aqueous Si–H oxidation of SiH<sub>2</sub>F-H with peracetic acid as the oxidant, microsolvated by 3 additional H2O, c(etchant) = 1 mol/L, oxidation in multiple steps by r2SCAN-D4/SMD//B3LYP-D4 (remark: this method missed its lab check) → Gibbs free energy of association of the separated reactants into the reactant complex at 25 °C 21.7 kJ mol⁻¹, free energy of TS1 (Si–O formation with H transfer) relative to the isolated reactants at 25 °C 28.6 kJ mol⁻¹, G(adduct intermediate) − G(separated reactants) at 25 °C 26.6 kJ mol⁻¹, G(TS2) − G(separated reactants) for H–O bond making, Si–H and O–O bond breaking and H transfer at 25 °C 40.6 kJ mol⁻¹, Gibbs free energy of the product complex relative to the separated reactants at 25 °C -423.7 kJ mol⁻¹
Cu on Ta's site in amorphous Ni50Ta50, mean over sites by DFT (r2SCAN) (remark: this method missed its lab check; a learned potential made the glass; only 2 sites gave a value; sites were chosen for an easy hop of the host's atom) → activation energy offset from tantalum self-diffusion by vacancy hopping (migration energy difference minus vacancy binding energy) 0.53 eV
Si<sub>2</sub>H<sub>6</sub> on clean Ge(100)-p(2×2) with buckled dimers, not dissociated, surface concentration 0.78E14 cm-2 by r2SCAN+rVV10 (remark: this method missed its lab check; at best metastable, as a reacted form is lower in r2SCAN+rVV10) → adsorption energy, negative when adsorption is favourable -0.55 eV
InGaZnO<sub>4</sub> (amorphous), O atom (bonded to 1 Ga and 3 Zn; 3.77 Å from the defect) at interstitial H (charge -1; as H on metal; nearest metals In at 1.8 Å, Zn at 2.0 Å, In at 2.2 Å, In at 2.7 Å and Zn at 2.8 Å) by DFT (r2SCAN) (remark: such values missed their lab check; a learned potential made the glass; usually not the lowest form at this charge) → ¹⁷O C_Q -1.53 MHz, asymmetry parameter η of the electric field gradient tensor 0.86